Calculated properties

Task: estimate the a collision-limit estimate on r²SCAN-D4//PBE0-D3(BJ) result for the gas-phase reaction ZnMe(StBu) → ZnMe + StBu (remark: not checked against measurements).
Answer: log10(k∞,max/s⁻¹) at 200 °C -18.5, log10(k∞,max/s⁻¹) at 300 °C -12.1 and log10(k∞,max/s⁻¹) at 400 °C -7.6

Task: estimate the scalar-relativistic r²SCAN result for an isolated neutral Tc–La atom pair (lowest electronic state found, head-on collision, vs. center-of-mass energy) (remark: not checked against measurements; r2SCAN's free Tc atom has a configuration that isn't the lowest in CCSD(T); r2SCAN's free La atom has a configuration that isn't the lowest in CCSD(T)).
Answer: r_min(E = 1 eV) 1.725 Å, r_min(E = 3 eV) 1.679 Å, r_min(E = 10 eV) 1.571 Å, r_min(E = 30 eV) 1.412 Å and r_min(E = 100 eV) 1.189 Å

Task: estimate the r²SCAN+rVV10 result for F-covered Mo(110) at a coverage of 1.2 F atoms/nm², starting from the clean surface (simulation cell with a 0.84 nm² cross-section parallel to the surface).
Answer: mean net atomic charge (Bader) before modification, surface Mo that gains 1 added F neighbours -0.07 e, mean net atomic charge (Bader) after modification, surface Mo with 1 added F neighbours 0.14 e, average backbond length to Mo before the modification for surface Mo bound to 1 of the added F (intact backbonds only) 2.695 Å and post-modification average Mo–Mo back-bond distance (unbroken bonds) at surface Mo sites with 1 added F 2.717 Å

Q: What does r2SCAN give for a Zn atom (bonded to 4 O at 1.92 to 2.11 Å) in a-InGaZnO4 (sample 1, generated by quenching, no defect introduced) (remark: such values missed their lab check; a learned potential made the glass)?
A: The ⁶⁷Zn C_Q is 16.6 MHz and the quadrupolar asymmetry parameter ηQ is 0.57.

Task: estimate the PBEsol ΔSCF on r²SCAN+rVV10 geometries result for an N atom (in C6H18HfN3; bonded to 2 C and Hf, and to Zr of the surface; one of 2 alike) of the adsorbed product of the step Hf(NMe2)4 → Hf(NMe2)3* + NMe2* on bare monoclinic ZrO2(-111) (coverage 0.75 per nm²) (remark: its lab check passed, but had no case like this; the product may have lower forms).
Answer: N 1s binding energy (referenced to the vacuum level of the adsorbate-free surface, calibrated to one measured line) 403.19 eV

Task: estimate the r²SCAN+rVV10 result for a surface F atom (bonded to 2 Hf; 0.5 Å below the adsorbate-free surface's top heavy atom) beside intact adsorbed SiMe3(NMe2) on surface-fluorinated (-111)-oriented monoclinic HfO2 (fluorine areal density 18.3 nm⁻²) (coverage 0.76 × 10¹⁴ cm⁻²) (remark: the surface is metastable, as it has a lower form; a bond of the surface opens).
Answer: d_min(F–Hf) 2.07 Å and largest bond length d(F–Hf) 2.35 Å

Q: What does B2GP-PLYP-D3(BJ)//ωB97X-D3(BJ) give for the gas-phase ion-pair formation e⁻ + Ni(CO)3(NMe3) → Ni(CO)3⁻ + NMe3⁺ + e⁻ (remark: not checked against measurements; spin-contaminated)?
A: The minimum energy thermochemically required for the reaction at 0 K is 8.08 eV.

Task: estimate the r²SCAN+rVV10 result for calcium- and zirconium-codoped wurtzite GaN, with 8.33% and 8.33% of cation sites occupied, respectively (fully relaxed, single Ga40Ca4Zr4N48 SQS, single domain) (remark: this method missed its lab check).
Answer: piezoelectric tensor component d33 5.7 pm/V, piezoelectric tensor component d31 -2.6 pm/V, piezoelectric tensor component d15 -4.2 pm/V and effective piezoelectric coefficient d33,f of a clamped film along c 3.84 pm/V